When Nb1 Pt1 Ru1 Zn1 (space group I-4m2) is calculated with r2SCAN, the absorption of a small sphere in water (400 to 700 nm) is 8.7 μm²/μm³ and the absorption of a small sphere in water (700 to 1350 nm) is 3.4 μm²/μm³. When V6Ru5Rh (space group C2/m) is calculated with r2SCAN, the energy of formation is -0.32 eV per atom. We ran r2SCAN on ScTaN2 (space group R3m) and found that its calculated band gap is 0.00 eV. When Ca1 Si3 Sr4 (space group I4/mcm) is calculated with r2SCAN, the permittivity at 633 nm (ε1) is 15 and the permittivity at 633 nm (ε2) is 11. When Ge2 La2 Sc1 (space group Immm) is calculated with r2SCAN, the quadrupole coupling size (Sc) is 18.5 MHz, the highest NQR line (Sc) is 3.93 MHz, the field gradient Vzz (Ge) is 12.2 ×10²¹ V/m², the field gradient's asymmetry (Ge) is 0.52, the quadrupole coupling size (Ge) is 57.6 MHz and the highest NQR line (Ge) is 9.39 MHz. When Ba1 Si2 (space group P6/mmm) is calculated with r2SCAN, the interband ε2 (3 eV) is 10 and the interband ε2 (5 eV) is 7.8. When Ca1 F8 Li2 Y1 (space group I-4) is calculated with r2SCAN, the volume is 12.1 Å³ per atom. When Au1 Ba1 Ga2 Sn1 (space group I4mm) is calculated with r2SCAN, the states at the Fermi level is 0.40 per eV per atom.